{"formula": "gallium zinc oxide (amorphous, 1 Ga per 2 Zn)", "case": "O atom (neighbours Zn at 1.88 Å (which has 4 O), Zn at 1.98 Å (4 O), Ga at 2.09 Å (4 O), Zn at 2.10 Å (4 O); 3.03 Å from the defect) at an O vacancy (charge +1; the missing O was bonded to 1 Ga and 3 Zn; nearest metals Ga at 1.9 Å, Zn at 2.2 Å, Zn at 2.3 Å, Zn at 2.5 Å and Zn at 3.5 Å)", "xc": "LAK on r²SCAN geometries", "remark": "a learned potential made the glass; it may ionize in a larger cell; this form is never the stable one in HSE06", "s-like net spin within the atom's PAW radius [electrons]": 0.010, "p-orbital spin population in the atom's PAW sphere [electrons]": 0.045}
{"formula": "silicon monovacancy near the interface of Si3N4 with the (001) face of silicon", "case": "3.8 Å into the Si from interface 2, at a site bonded to 4 Si", "xc": "hybrid DFT (HSE06)", "remark": "one site in one model", "net spin moment of the cell at charge -2 [μ_B]": 0.00, "minimum silicon–silicon separation across the vacancy in the -2 charge state [angstrom]": 2.53}
{"formula": "amorphous SiO2 with 4.1 OH/nm²", "case": "reaction O-H* + Hf(OtBu)4 → O-Hf(OtBu)3* + tBuOH (Hf(OtBu)4 = tetrakis(tert-butoxo)hafnium) at a full inhibitor layer of bis(dimethylamino)dimethylsilane (bound by SiMe2(NMe2)2 + H* → SiC4H12N* + C2H7N; 2.1 per nm²), less one molecule per cell,, 1.45 nm² periodic slab, gas held at 10 Pa", "xc": "transition-state theory on rev-vdW-DF2//r²SCAN+rVV10", "remark": "not checked against measurements; one patch of a glass that a learned potential made; the reference layer relaxed to a lower form; the slab has a lower form; with estimated vibrations", "base-10 logarithm of the reverse rate coefficient in s⁻¹ at 250 °C": 10.1, "decadic logarithm of the reaction probability per incident molecule at 250 °C": -7.6}
{"formula": "fluorinated anatase TiO2(001), with 4.7 terminal F per nm²", "case": "surface Ti atom (bonded to 5 O; 1.6 Å below the surface's top heavy atom; one of 3 alike)", "xc": "PBEsol ΔSCF on r²SCAN+rVV10 geometries", "remark": "its lab check passed, but had no case like this; the real surface's full reconstruction is left out; its calibration, in a metal, may not carry over; less sure for a transition metal in a compound", "Ti 2p3/2 binding energy (referenced to the vacuum level, calibrated to one measured line) [eV]": 463.75}
{"formula": "non-crystalline Al2O3 on top of a single MoS2 monolayer", "case": "O atom (bonded to 1 H at 0.95 Å and 1 Al at 1.72 Å with an angle of 125°; 0.9 Å into the amorphous Al2O3 from the interface) in a stack", "xc": "HSE06 ΔSCF on HSE06+D3(BJ) geometries", "remark": "atoms' shifts narrowly missed their lab check; one small model of the interface", "O 1s binding energy shift relative to the average inside the amorphous Al2O3 [eV]": 0.78}
{"formula": "fluorine incorporated in place of oxygen in an amorphous oxide of In, Ga and Zn in the atomic ratio 5:1:3", "case": "O site, d(O–Zn) = 1.91, 1.98 Å and d(O–In) = 2.29, 2.50 Å in the defect-free cell, EF = E_CBM, chemical potentials from ½F2 and ½O2", "xc": "hybrid DFT (HSE06)", "remark": "a learned potential made the glass; not checked against measurements; one site in one model; includes a lasting rearrangement of the glass", "formation energy in charge state +1 [eV]": -1.93}
{"formula": "amorphous InGaZnO4 of low density (4.75 g/cm³)", "case": "O atom (neighbours Ga at 1.81 Å (which has 4 O), Zn at 1.99 Å (4 O), In at 2.04 Å (3 O); 2.85 Å from the defect) at an O vacancy holding one H (charge 0; as H on metal; the missing O was bonded to 2 In and 1 Ga; nearest metals Ga at 1.7 Å, In at 1.9 Å, Ga at 3.3 Å, In at 3.4 Å and Zn at 3.7 Å)", "xc": "HSE06 on r²SCAN geometries", "remark": "not checked against measurements; a learned potential made the glass; this form is never the stable one in HSE06", "¹⁷O a_iso [MHz]": -65.8, "principal value of A(¹⁷O) with the smallest magnitude [MHz]": -50.7, "principal ¹⁷O hyperfine coupling constant of intermediate magnitude [MHz]": -51.4, "largest-magnitude ¹⁷O A-tensor principal component [MHz]": -95.2}
{"formula": "gas-phase ligand exchange Cu(Me-amd) + AlH3 → CuH + AlH2(Me-amd)", "case": "Me-amd: N,N'-dimethylacetamidinate", "xc": "ωB97X-D3(BJ)", "Cu–N bond distance (reacting bond, first reactant) [angstrom]": 2.03, "first-reactant Mayer bond order for the Cu–N bond that undergoes reaction": 0.94, "first reactant's Hirshfeld charge on copper [e]": 0.38, "length of the aluminum–hydrogen bond that reacts in the second reactant [angstrom]": 1.59, "second-reactant Mayer bond order for the Al–H bond that undergoes reaction": 0.95, "Hirshfeld charge of the aluminum atom in the second reactant [e]": 0.49}
{"formula": "bare C54-TiSi2(001)", "case": "surface Ti atom (bonded to 6 Si, and to O of the adsorbate; 0.2 Å below the adsorbate-free surface's top heavy atom) beside reacted O2 (split into 2 × O (on Si and Ti)), coverage 0.64 per nm²", "xc": "PBEsol ΔSCF on r²SCAN+rVV10 geometries", "remark": "its lab check passed, but had no case like this; the thin slab distorts; the surface is metastable, as it has a lower form; other products may be lower", "Ti 2p3/2 relative binding energy (substrate line set to zero) [eV]": 0.21}
{"formula": "elementary step SiH3SiH* + * → SiH3* + SiH* on Si-terminated NbSi2(10-12)", "xc": "harmonic transition-state theory on r²SCAN+rVV10//rev-vdW-DF2", "remark": "the same calculation in rev-vdW-DF2 missed its lab check on barriers", "log10(kf/s⁻¹) at 200 °C": 5.1, "log10(kf/s⁻¹) at 300 °C": 6.4, "log10(kf/s⁻¹) at 400 °C": 7.3, "lg(k_rev/s⁻¹) at 300 °C, site-normalised, unit coverages": 3.5}
{"formula": "rutile GeO2", "sg": "P42/mnm", "case": "S_O, neutral charge state", "xc": "DFT (r2SCAN)", "distance of the sulfur atom from its nominal lattice position [angstrom]": 0.29}
{"formula": "dissociation of adsorbed RhO(CH2CHCHCH2) into adsorbed Rh(CH2CHCHCH2) and O on Rh(111)", "xc": "rev-vdW-DF2", "remark": "the saddle has no imaginary mode on a rigid slab; DFT didn't follow the whole path", "dTS(Rh-O), breaking bond [angstrom]": 2.17, "net QTAIM charge on the adsorbate in the transition state [e]": -0.59, "E_ZPE(TS) − E_ZPE(IS) [eV]": -0.01}
{"formula": "individual N atom on the (100) surface of Fe", "xc": "RPBE", "nearest-neighbor Fe distance at the lowest-energy site [angstrom]": 1.96, "height above the topmost atom of the clean surface at the most stable adsorption site [angstrom]": 0.43, "net Bader charge at the lowest-energy adsorption site [e]": -1.30, "absolute value of the Hirshfeld-projected spin moment on the adatom, most stable site [μ_B]": 0.00}
{"formula": "bare Mo(110)", "case": "reaction Mo(CO)6 → Mo(CO)5* + CO* at a full inhibitor layer of butylamine (bound by BuNH2 → C4H10N* + ½ H2; 5.9 per nm²), 1.54 nm² cell, gas at 10 Pa", "xc": "transition-state theory on rev-vdW-DF2//r²SCAN+rVV10", "remark": "not checked against measurements; from a constrained structure, not a true saddle; the final products' energy is unknown; the inhibitors move aside, over an unknown barrier; the top may be a constrained point on the way into the layer; with estimated vibrations", "log10 of the site-normalized net reaction rate in s⁻¹ at 150 °C, with competing channels neglected": -42.9, "log10 of the site-normalized net reaction rate in s⁻¹ at 250 °C, with competing channels neglected": -35.3, "log10 of the site-normalized net reaction rate in s⁻¹ at 350 °C, with competing channels neglected": -30.1}
{"formula": "gaseous GaCl", "case": "name: gallium monochloride", "xc": "binary-encounter-Bethe (BEB) theory on Hartree-Fock orbitals with an ωB97M-V threshold", "remark": "not checked against measurements", "total EI cross section (70 eV) [Å²]": 6.50, "total EI cross section (100 eV) [Å²]": 6.19, "total EI cross section (200 eV) [Å²]": 4.87, "total EI cross section (500 eV) [Å²]": 2.96, "total EI cross section (1000 eV) [Å²]": 1.86}
{"formula": "the gas-phase ligand exchange Pt(acac)2 + SiH2Cl2 → Pt(acac)Cl + SiH2ClOC(CH3)(CHC(CH3)(O))", "case": "acac: acetylacetonate", "xc": "ωB97M-V//ωB97X-D3(BJ)", "remark": "not checked against measurements", "enthalpy change at 298 K from the separated reactants to the singlet activated complex of step 2 of 2 [kJ/mol]": 79.5}
{"formula": "gaseous IrHCl2", "xc": "r²SCAN-D4//PBE0-D3(BJ)", "energy of the broken-symmetry singlet relative to the triplet [kJ/mol]": 21.5}
{"formula": "cubic BN", "case": "B_i, charge 0, spin 1/2, about C2v symmetry, nucleus: B with 4 N at 1.52 to 1.57 Å, 4.51 Å from the atom with the most spin, mean of 4 alike", "xc": "r²SCAN on HSE06 geometries", "boron-11 quadrupole coupling constant (QCC) [MHz]": 0.23, "Voronoi spin population of the atom [electrons]": 0.005}
{"formula": "free-standing (100) slab of tetragonal (P42/nmc) Hf0.5Zr0.5O2 with 8 cation layers", "case": "Miller indices referred to a 3.6 × 3.6 × 5.2 Å cell, alternating Hf and Zr planes, 2×1 supercell, clean surfaces", "xc": "PBEsol on r²SCAN+rVV10 geometries", "remark": "not checked against measurements; it may have no barrier to the lower form; only metastable", "specific surface energy (mean of both faces) [J m-2]": 1.6, "relative energy with the bulk monoclinic (P21/c) phase set to zero [meV per cation]": 571.0, "magnitude of the vacuum-level step across the film [eV]": 1.41}
{"formula": "N(CH3)2* + SiCl* formation from SiClN(CH3)2* on the (210) plane of TiSi with a terminating Si layer (unit cell edges b < c < a)", "xc": "RPBE//rev-vdW-DF2", "remark": "the saddle has no imaginary mode on a rigid slab", "barrier height from the adsorbed reactant to the transition state [eV]": 0.93}
{"formula": "HfF4(100)", "case": "top Hf atom (originally bonded to 6 F) carrying 2 py (py = pyridine), 1.52 nm² cell", "xc": "r²SCAN+rVV10", "remark": "a state may be metastable", "atoms-in-molecules (AIM) Bader charge of Hf [e]": 2.88, "Σq_Bader over the ligands [e]": 0.29, "outward displacement Δz of the hafnium atom [angstrom]": 0.17, "shortest Hf–surface bond length [angstrom]": 2.07, "number of bonds anchoring the hafnium atom to the surface that remain": 5}
{"formula": "the gas-phase dissociation Nb(NtBu)Cl2⁺ → NbCl2⁺ + NtBu", "xc": "ωB97M-V//ωB97X-D3(BJ)", "remark": "not checked against measurements", "energy change on dissociation at 0 K [eV]": 5.63}
{"formula": "the reaction PH3* → PH2* + H* on Al-terminated θ-CuAl2(001)", "xc": "RPBE//rev-vdW-DF2", "remark": "not checked against measurements", "reaction energy with each species adsorbed separately [eV]": -0.42}
{"formula": "isolated neutral Nb–Mo diatomic system", "case": "most stable electronic state found", "xc": "scalar-relativistic r²SCAN", "energy of the HOMO with the atoms 0.7 Å apart [eV]": -2.23, "energy of the HOMO with the atoms 0.8 Å apart [eV]": -2.49, "energy of the HOMO with the atoms 0.9 Å apart [eV]": -2.78, "energy of the HOMO with the atoms 1 Å apart [eV]": -2.84, "energy of the HOMO with the atoms 1.1 Å apart [eV]": -2.85, "energy of the HOMO with the atoms 1.2 Å apart [eV]": -2.89}
{"formula": "Cl-doped monolayer MoS2, Cl substituting for S at 11.5 nm⁻²", "case": "reaction S(surface) + 1/2 Cl2(g) → Cl(surface) + 1/2 S2(g), lateral cell area of 1.40 nm²", "xc": "RPBE//r²SCAN+rVV10", "remark": "not checked against measurements", "mean energy change of the reaction on going from zero to this coverage [eV]": 1.05}
{"formula": "gas-phase dissociative electron attachment e⁻ + BuPO3H2 → nBu⁻ + PO(OH)2", "case": "parent molecule: butylphosphonic acid", "xc": "B2GP-PLYP-D3(BJ)//ωB97X-D3(BJ)", "remark": "not checked against measurements", "thermodynamic threshold (T = 0 K) [eV]": 3.95}
{"formula": "interstitial H atom in the vicinity of the a-HfO2/a-In3GaZn2O8 interface", "case": "depth of 3.6 Å in amorphous In3GaZn2O8 from interface 2, 1 O neighbor(s) in charge state +1, 1 Ga and 1 In neighbor(s) in charge state -1, EF = E_VBM of a-In3GaZn2O8, referenced to molecular H2", "xc": "HISS", "remark": "one site in one model; not checked against measurements", "defect formation energy in charge state +1 [eV]": -3.34}
{"formula": "transition state in the aqueous oxidation of the Ge-Ge bond of Ge(GeH3)3-GeH3 (a cluster model of germanium) by H2O2", "case": "3 further explicit waters, etchant at 1 mol/L, one-step oxidation; at this point: 2 Ge-O bonds form, Ge-Ge breaks, O-O breaks and H transfer", "xc": "ωB97M-V/SMD//B3LYP-D4", "remark": "probably too high, as this functional overestimates saddles with a long O-O bond", "Wiberg bond index of the Ge–Ge bond to the leaving group": 0.66, "q_IAO(central Ge) [e]": -0.02, "IAO atomic charge on the departing Ge atom [e]": 0.42, "WBI(Ge–O, forming)": 0.21}
{"formula": "the aqueous cleavage of the In-O bond of [In(OH)3-OSi(OH)3]⁻ (a cluster model of a silicate of In) by HF with H3O⁺", "case": "3 further explicit waters, etchant at 1 mol/L, its parts already together, a path on which the metal first binds the new group", "xc": "LC-ωPBE-D3(BJ)/SMD//B3LYP-D4", "remark": "this method missed its lab check; includes the metal's uptake of water; the metal may hold too few waters; forms with a further bridge, which can be much lower, were left out", "G(reactant complex) − G(separated reactants) at 25 °C [kJ/mol]": -79.4, "activation free energy from the separated reactants to the first transition state (In–F bond formation) at 25 °C [kJ/mol]": -60.7, "ΔG of the first intermediate (bond unbroken, new non-aqua ligand on the metal) vs. separated reactants at 25 °C [kJ/mol]": -97.1, "Gibbs energy ΔG at 25 °C of transition state 2 (2 hydrogen transfers) referenced to infinitely separated reactants [kJ/mol]": -73.8, "relative free energy of the bond-intact second intermediate bearing a new non-aqua ligand on the metal (25 °C, sum of isolated reactants set to zero) [kJ/mol]": -76.3, "Gibbs energy ΔG of the In–O bond-breaking transition state TS3 at 25 °C referenced to infinitely separated reactants [kJ/mol]": -64.7}
{"formula": "dissociation of adsorbed CH2ICHO into adsorbed CH2ICO and H on Ru(0001)", "xc": "RPBE//rev-vdW-DF2", "remark": "a reactant or product has no intact minimum; further bonds break past the saddle", "barrier height from the adsorbed reactant to the transition state [eV]": 0.10, "ETS relative to the gas-phase reactant [eV]": -0.49}
{"formula": "gaseous GaCl2(dmae)", "case": "name: dichloro(2-dimethylaminoethoxo)gallium", "xc": "binary-encounter-Bethe (BEB) theory on Hartree-Fock orbitals with an ωB97M-V threshold", "remark": "not checked against measurements", "total EI cross section (70 eV) [Å²]": 21.3, "total EI cross section (100 eV) [Å²]": 21.1, "total EI cross section (200 eV) [Å²]": 17.2, "total EI cross section (500 eV) [Å²]": 10.4, "total EI cross section (1000 eV) [Å²]": 6.42}
{"formula": "clean Si-Co-Si trilayer-terminated CoSi2(111)", "case": "reacted AlEt3 (split into C2H5Al (on Co and Si) and 2 × C2H5 (on Si)), adsorbed at a surface density of 0.91 × 10¹⁴ per cm²", "xc": "r²SCAN on r²SCAN+rVV10 geometries", "remark": "other products may be lower", "work function after adsorption [eV]": 4.59}